Computed values

bare, unpassivated (-111) surface of the monoclinic polymorph of HfO2, intact adsorbed EtOH, coverage = 0.76/nm2 by r2SCAN on r2SCAN+rVV10 geometries => shift of the vacuum level by the adsorbate (relative to the adsorbate-free surface) -0.48 eV
Hf-doped layered hexagonal Al0.75Sc0.25N with charge-compensating cation vacancies (Hf on 6.25%, vacancies on 2.08% of cation sites), layers held flat, cell and ions relaxed to zero stress, single Al32Sc12Hf3N48 SQS cell by r2SCAN+rVV10 => mean Bader charge of Al 2.51 e, mean Bader charge of Sc 1.88 e, mean Bader charge of Hf 2.34 e, mean Bader charge of N -2.29 e
Ca5Pd6Ge6 (calcium palladium germanide) (Im-3m), crystal structure from r2SCAN by HSE06 + Boltzmann transport with a constant mean free path (remark: the same calculation in r2SCAN missed its lab check; the mean Hall coefficient's sign depends on the scattering that is assumed) => apparent carrier density from the size of the mean Hall coefficient at 295 K 1.53 ×10²² cm⁻³, Hall mobility at 295 K per nm of mean free path 1.92 cm²/(V s)
the gas-phase ion-pair formation e⁻ + SOBr → SBr⁺ + O⁻ + e⁻ by CCSD(T)//ωB97X-D3(BJ) (remark: not checked against measurements) => thermochemical threshold energy at 0 K 12.55 eV
Al3Sc (Pm-3m), interstitial O by LAK + defect scattering theory (remark: not checked against measurements) => residual resistivity in the dilute limit 15.6 μΩ cm per at.%
gaseous MnCp2⁻, singlet, anion of: bis(cyclopentadienyl)manganese by r2SCAN-D4//ωB97X-D3(BJ) => electronic energy of the quintet relative to the singlet 0.80 eV, electronic energy of the septet relative to the singlet 0.90 eV
Cu on free-standing 1L h-BN with a V_B whose 3 under-coordinated rim atoms are replaced by O, at the saddle point for penetration through the sheet by r2SCAN+rVV10 => distance from the sheet's mid-plane 0.52 Å, Bader charge of Cu 0.68 e, Hirshfeld moment of Cu 0.13 μB, net spin moment 1 μB, shortest Cu-O distance 1.84 Å, shortest Cu-B distance 2.28 Å
rutile TiO2, (100) film strained 25% of the way to the lattice of RuO2, space group Pnn2 by DFT-PBEsol (remark: not checked against measurements) => calculated band gap 1.90 eV
amorphous Al2O3 with 7.2×10¹⁴ OH/cm², reaction SiMe2(NMe2)2 → SiMe2(NMe2)* + NMe2* (SiMe2(NMe2)2 = bis(dimethylamino)dimethylsilane), 1.11 nm² supercell by HSE06-D3(BJ)//r2SCAN+rVV10 (remark: not checked against measurements; a product has no bond to the surface, and might desorb; one patch of a glass that a learned potential made; other bonds change too; the slab has a lower form) => reaction energy (from the separated reactants to the adsorbed products, with the surface annealed) -1.59 eV
hydrolytic cleavage of the hafnium–oxygen bond of the HfO2 model compound Hf(OH)3-OHf(OH)3 by H2O in an aqueous medium, +3 explicit H2O, pure H2O, hydrolysis by r2SCAN-D4/SMD//B3LYP-D4 (remark: this method missed its lab check; includes the metal's uptake of water; the metal may hold too few waters; forms with a further bridge, which can be much lower, were left out) => Gibbs energy of the reactant complex relative to the separated reactants (25 °C) -104.3 kJ/mol, Gibbs energy of the transition state relative to the separated reactants (Hf-O breaks, 25 °C) -44.7 kJ/mol, Gibbs energy of the product complex relative to the separated reactants (25 °C) -65.4 kJ/mol
SiClI* → SiI* + Cl* on the Si-terminated Mo3Si(110) surface by r2SCAN+rVV10//rev-vdW-DF2 (remark: not checked against measurements) => reaction energy (each species adsorbed separately) 0.09 eV
ScPdGe (P-62m), r2SCAN structure by DFT-r2SCAN => ballistic conductance per area (across the (0001) plane) 0.595 ×10¹⁵ S/m², ballistic conductance per area (across the (10-10) plane) 0.419 ×10¹⁵ S/m², ballistic conductance per area (across the (11-20) plane) 0.420 ×10¹⁵ S/m², ballistic conductance per area (across the (10-11) plane) 0.585 ×10¹⁵ S/m²
silicon dangling bond with two silicon back bonds and one oxygen back bond near the interface of aluminum-doped HfO2 on SiO2/Si(001), 0.5 Å into the Si from interface 1, the upper (001) face of Si against SiO2, total charge 0, reaction: Si• + H2 → Si-H + H by DFT-HSE06 (remark: one path at one site in one model; this method missed its lab check) => forward barrier 0.92 eV, reverse barrier 0.04 eV, reaction energy (final less initial state) 0.88 eV
O-covered Ir(111) (0.25 ML, fcc sites, 2×2), Cl atom (bonded to Si; one of 5 alike) of intact adsorbed Si2Cl6, coverage = 0.98/nm2 by PBEsol ΔSCF on r2SCAN+rVV10 geometries (remark: its lab check passed, but had no case like this; at best metastable, as a reacted form is lower; a charge-transfer final state, so the main line may lie higher) => core-level Cl 2p3/2 binding energy (from the Fermi level, calibrated to one measured line) 199.75 eV
ZrO2(-111) (monoclinic, clean surface), ordered monolayer of the alcohol C18H38O (R-OH → RO* + H*, R = octadecyl, H* on a surface anion), 1-molecule cell, 2.25 molecules/nm² by r2SCAN+rVV10 on rev-vdW-DF2 geometries (remark: not checked against measurements) => reaction energy per molecule (from the uncoated surface and the gas, negative if favourable) -2.98 eV
2H-molybdenum disulfide (P63/mmc), As_i center by DFT-HSE06 (remark: a lower state may be missing; a charge may not be stable; a further charge may be stable; this method missed its lab check) => highest stable charge 3 e
zinc-blende AlP (F-43m), F on P's site by r2SCAN with HSE06 band edges (remark: a charge may not be stable) => transition level above valence band (+2/+1) 1.19 eV, transition level below conduction band (+2/+1) 1.09 eV, transition level above valence band (+1/0) 1.22 eV, transition level below conduction band (+1/0) 1.06 eV
O on N's site in a stack of orthorhombic Hf0.5Zr0.5O2 between TiN(111) electrodes, 3.5 Å inside the electrode from interface 1, at a site bonded to 6 Ti, 6.3×10¹³ per cm² by DFT-r2SCAN (remark: one site in one model; the oxide holds a little charge at the Fermi level; only its sign was checked against measurements) => shift of the electron barrier (positive if the effective work function rises) 0.00 eV
HfZrO4 (P21), interstitial As, an ordered alloy by DFT-r2SCAN (remark: the guest may have taken a host atom's site) => distance from the As atom to its nearest neighbour, Zr (charge -3) 2.46 Å
fragmentation of the Si(CH3)2(OC(CF3)(CHC(CF3)(O))) adsorbate into surface-bound Si(CH3)(OC(CF3)(CHC(CF3)(O))) and CH3 species on the ruthenium (0001) surface by harmonic transition-state theory on optB88-vdW//rev-vdW-DF2 (remark: the same calculation in rev-vdW-DF2 missed its lab check on barriers) => log10 of the forward rate constant in s⁻¹ (200 °C) 9.6, log10 of the forward rate constant in s⁻¹ (300 °C) 10.2, log10 of the forward rate constant in s⁻¹ (400 °C) 10.6, log10 of the backward rate constant in s⁻¹ (300 °C, per site at unit coverages) 6.3
a-InGaO (In:Ga = 1:5), O atom (neighbours Ga at 1.89 Å (which has 5 O), Ga at 2.00 Å (6 O), In at 2.12 Å (4 O), Ga at 2.25 Å (6 O); 4.35 Å from the defect) at an O vacancy holding one H (charge 0; as H on metal; the missing O was bonded to 3 Ga; nearest metals Ga at 1.8 Å, Ga at 1.9 Å, Ga at 2.2 Å, Ga at 3.3 Å and In at 3.9 Å) by DFT-r2SCAN (remark: not checked against measurements; a learned potential made the glass; the structure isn't a minimum in HSE06; this form is never the stable one in HSE06) => isotropic ¹⁷O hyperfine coupling -85.0 MHz, principal ¹⁷O hyperfine value (smallest in size) -67.0 MHz, principal ¹⁷O hyperfine value (middle in size) -67.0 MHz, principal ¹⁷O hyperfine value (largest in size) -122 MHz
hydroxyl-terminated β-Ga2O3(010), 5.8 terminal OH and 5.8 bridging OH per nm², reaction O-GaMe2* → O-Ga(CH2)* + CH4 (hydrogen transfer between ligands; following O-H* + GaMe3 → O-GaMe2* + CH4; the grafted Ga is bonded to one O and one OH of the surface), 1.37 nm² surface cell by RPBE//r2SCAN+rVV10 (remark: not checked against measurements; a lower path may exist; other bonds change too) => activation barrier 2.55 eV, reverse barrier (from the adsorbed products) 2.81 eV
gas-phase dissociative electron attachment e⁻ + SnMe2F → SnMe2 + F⁻ by PBE0-D3(BJ)//ωB97X-D3(BJ) (remark: not checked against measurements) => thermochemical threshold energy at 0 K 0.78 eV
gas-phase ion-pair formation e⁻ + Ge(SiMe3)Cl3 → Ge(SiMe3)Cl2⁺ + Cl⁻ + e⁻ by PBE0-D3(BJ)//ωB97X-D3(BJ) (remark: not checked against measurements) => thermochemical threshold energy at 0 K 7.29 eV